Simulation summary

| formula | system | method | remark | result |
|---|---|---|---|---|
| the aqueous cleavage of the Ge-S bond of GeH2(OH)-SGeH3 (a cluster model of GeS2) by HF | 3 further explicit waters, etchant at 1 mol/L, associative path | PBE0-D3(BJ)/SMD//B3LYP-D4 | this method missed its lab check | largest free energy barrier at 25 °C measured from the reactants or any preceding minimum 67.1 kJ/mol; log10 of the reaction rate per bond in 1/s from the Eyring equation at 25 °C with 1 M etchant 1.0 |
| aqueous Si(OH)2F-OSiH3 + NH2O⁻ reaction (Si–O cleavage, SiO2 cluster model) | 3 additional explicit H₂O, etchant at 1 mol L⁻¹, associative reaction path | LC-ωPBE-D3(BJ)/SMD//B3LYP-D4 | this method missed its lab check | largest free energy barrier at 25 °C measured from the reactants or any preceding minimum 68.4 kJ/mol; log10 of the reaction rate per bond in 1/s from the Eyring equation at 25 °C with 1 M etchant 0.8 |
| HF-induced splitting of Si(GeH3)3-GeH3 (SiGe model cluster) at its Si–Ge bond under aqueous conditions | 3 additional explicit H₂O, etchant at 1 mol L⁻¹, associative reaction path | ωB97M-V/SMD//B3LYP-D4 | this method missed its lab check; rough, as its top isn't a saddle; ωB97M-V's barriers for Ge and SiGe are far above those from measured etch rates | largest free energy barrier at 25 °C measured from the reactants or any preceding minimum 123.2 kJ/mol; log10 of the reaction rate per bond in 1/s from the Eyring equation at 25 °C with 1 M etchant -8.8; base-10 logarithm of the second-order rate constant per bond in L/(mol·s) from the Eyring equation at 25 °C and infinite dilution -8.8 |
| B-O bond cleavage in [BF(OH)2-OH]⁻ by HF in aqueous solution | 3 additional explicit water molecules, 1 M etchant, direct pathway without an adduct, not the lowest path found | LC-ωPBE-D3(BJ)/SMD//B3LYP-D4 | this method missed its lab check | largest free energy barrier at 25 °C measured from the reactants or any preceding minimum 72.3 kJ/mol |
| H3PO4-aided reaction of Si(NH2)2F-NH2 (SiN cluster model) with liquid water to break the Si-N bond | 3 added explicit waters, c(etchant) = 1 mol/L, associative path instead of the lowest path located | r²SCAN-D4/SMD//B3LYP-D4 | this method missed its lab check; ωB97M-V's Si-N barriers are far below those from measured etch rates | largest free energy barrier at 25 °C measured from the reactants or any preceding minimum 98.5 kJ/mol |
| aqueous oxidation of the Si-H bond of Si(OSiH3)(SiH3)2-H (a cluster model of silicon's native oxide) by H2O2 | extra explicit H2O: 3, etchant: 1 mol/L, reaction type: multistep oxidation | ωB97M-V/SMD//B3LYP-D4 | this method missed its lab check | largest free energy barrier at 25 °C measured from the reactants or any preceding minimum 128.6 kJ/mol; log10 of the reaction rate per bond in 1/s from the Eyring equation at 25 °C with 1 M etchant -9.7; base-10 logarithm of the second-order rate constant per bond in L/(mol·s) from the Eyring equation at 25 °C and infinite dilution -9.7 |
| the aqueous cleavage of the B-N bond of B(OH)2-NHBH2 (a cluster model of boron nitride) by water (helped by H3PO4) | 3 further explicit waters, etchant at 1 mol/L, an alternative to the lowest path found, associative path | LC-ωPBE-D3(BJ)/SMD//B3LYP-D4 | this method missed its lab check | largest free energy barrier at 25 °C measured from the reactants or any preceding minimum 81.3 kJ/mol |
| cleavage of the Si–Si bond in the Si cluster model Si(OH)3-SiH3 by aqueous HF2⁻ | 4 additional explicit H₂O, etchant at 1 mol L⁻¹, associative reaction path | r²SCAN-D4/SMD//B3LYP-D4 | this method missed its lab check | largest free energy barrier at 25 °C measured from the reactants or any preceding minimum 48.3 kJ/mol; log10 of the reaction rate per bond in 1/s from the Eyring equation at 25 °C with 1 M etchant 4.3 |